Simulation summary

We ran optB86b-vdW on r2SCAN geometries on Mo diffusion via vacancies in HfB2 (P6/mmm) (on Hf's site, paired with a vacancy of Hf) and found that its m_Mo at the TS is 0.13 μ_B.